Computed values

Within r2SCAN, alpha-Sr₃(PO₄)₂ in R-3m is found to have a theoretical density of 4.52 g/cm3, a formation energy with respect to competing phases of -48 meV atom⁻¹ and an E_coh per atom of 5.84 eV atom⁻¹. In experiments on it, the density is 4.53 g/cm³ (trigonal).
Fe₄Al₃Ge in Pmmm was studied in r2SCAN, where its theoretical density equals 6.12 g/cm3, its formation energy with respect to competing phases equals 64 meV atom⁻¹, its E_coh per atom equals 4.31 eV atom⁻¹ and its D(EF) equals 0.50 per eV per atom.
Within r2SCAN+rVV10, La₂SnSe in I4₁/amd is found to have a theoretical density of 6.18 g/cm3, a formation energy with respect to competing phases of 11 meV atom⁻¹, an E_coh per atom of 5.26 eV atom⁻¹ and a D(EF) of 0.22 per eV per atom.
Cd₃AsI₃ in Pm was studied in r2SCAN+rVV10, where its theoretical density equals 5.13 g/cm3, its formation energy with respect to competing phases equals 15 meV atom⁻¹ and its E_coh per atom equals 2.13 eV atom⁻¹.
Within r2SCAN, Ta₃Mo₂Os in P-3m1 is found to have a theoretical density of 15.65 g/cm3, a formation energy with respect to competing phases of 0 meV atom⁻¹, an E_coh per atom of 7.58 eV atom⁻¹ and a D(EF) of 0.55 per eV per atom.
Within r2SCAN, CrB-type LuGa is found to have a theoretical density of 9.18 g/cm3, a formation energy with respect to competing phases of -57 meV atom⁻¹, an E_coh per atom of 4.26 eV atom⁻¹ and a D(EF) of 0.53 per eV per atom.
TbMnGe in Pnma was studied in r2SCAN, where its theoretical density equals 7.90 g/cm3, its formation energy with respect to competing phases equals 0 meV atom⁻¹ and its D(EF) equals 0.51 per eV per atom.
K₂TaCl₆ in I4/mmm was studied in r2SCAN, where its theoretical density equals 3.18 g/cm3, its formation energy with respect to competing phases equals 9 meV atom⁻¹ and its E_coh per atom equals 3.83 eV atom⁻¹. In the lab, K2TaCl6 (phase not stated) shows a density of 3.017 g/cm³.
LaVOTe₂ in C2/m was studied in r2SCAN+rVV10, where its theoretical density equals 6.76 g/cm3, its formation energy with respect to competing phases equals 52 meV atom⁻¹, its E_coh per atom equals 5.31 eV atom⁻¹ and its D(EF) equals 0.40 per eV per atom.
Zr2N2S in P63/mmc was studied in r2SCAN+rVV10, where its theoretical density equals 5.56 g/cm3, its formation energy with respect to competing phases equals -187 meV atom⁻¹ and its E_coh per atom equals 6.97 eV atom⁻¹.
SrTe2 in I4/mcm was studied in r2SCAN, where its theoretical density equals 5.39 g/cm3 and its E_coh per atom equals 3.45 eV atom⁻¹.
NaLi₈NSe₃ in Pm-3m was studied in r2SCAN, where its theoretical density equals 2.81 g/cm3, its formation energy with respect to competing phases equals 16 meV atom⁻¹ and its E_coh per atom equals 3.10 eV atom⁻¹.
Within r2SCAN+rVV10, Ca₄Se₃Cl₂ in C2/m is found to have a theoretical density of 3.13 g/cm3, a formation energy with respect to competing phases of 52 meV atom⁻¹ and an E_coh per atom of 4.62 eV atom⁻¹.
NbMnP in Pnma was studied in r2SCAN, where its theoretical density equals 7.34 g/cm3, its formation energy with respect to competing phases equals -68 meV atom⁻¹, its E_coh per atom equals 5.21 eV atom⁻¹ and its D(EF) equals 0.51 per eV per atom.
Within r2SCAN, Cs3AuSn4 in Pmmn is found to have a theoretical density of 5.07 g/cm3, a formation energy with respect to competing phases of -44 meV atom⁻¹ and an E_coh per atom of 2.74 eV atom⁻¹.
Sc₂Pd₅Al in Pbam was studied in r2SCAN, where its theoretical density equals 8.54 g/cm3, its E_coh per atom equals 4.95 eV atom⁻¹ and its D(EF) equals 0.694 per eV per atom.
Within r2SCAN+rVV10, YCl₃ in C2/m is found to have a theoretical density of 2.71 g/cm3, a formation energy with respect to competing phases of 29 meV atom⁻¹ and an E_coh per atom of 4.75 eV atom⁻¹. Experiment gives it a density of 2.67 g/cm³ and a cohesive energy of 4.64 eV per atom (heats of formation).
MgHgCd₂S₄ in I-42m was studied in r2SCAN+rVV10, where its theoretical density equals 4.90 g/cm3, its formation energy with respect to competing phases equals 29 meV atom⁻¹ and its E_coh per atom equals 3.04 eV atom⁻¹.
Within r2SCAN, Zr₃Co₂Zn in P4/mmm is found to have a theoretical density of 7.37 g/cm3, a formation energy with respect to competing phases of 10 meV atom⁻¹, an E_coh per atom of 4.96 eV atom⁻¹ and a D(EF) of 0.43 per eV per atom.
MnGa₂F₆ in C2/c was studied in r2SCAN+U, where its theoretical density equals 3.81 g/cm3 and its formation energy with respect to competing phases equals 30 meV atom⁻¹.
Within r2SCAN, MgZrO3 in R-3 is found to have a theoretical density of 4.68 g/cm3, a formation energy with respect to competing phases of 70 meV atom⁻¹ and an E_coh per atom of 6.55 eV atom⁻¹.
Within r2SCAN, Nd₂ThSi₄ in Immm is found to have a theoretical density of 6.68 g/cm3, a formation energy with respect to competing phases of -8 meV atom⁻¹ and a D(EF) of 0.42 per eV per atom.
Within r2SCAN, GaHf₆N₃ in P2₁/m is found to have a theoretical density of 12.85 g/cm3, a formation energy with respect to competing phases of 104 meV atom⁻¹, an E_coh per atom of 6.80 eV atom⁻¹ and a D(EF) of 0.44 per eV per atom.
Within r2SCAN, MnFeAl in P4/nmm is found to have a theoretical density of 5.70 g/cm3, a formation energy with respect to competing phases of 45 meV atom⁻¹, an E_coh per atom of 4.02 eV atom⁻¹ and a D(EF) of 0.51 per eV per atom.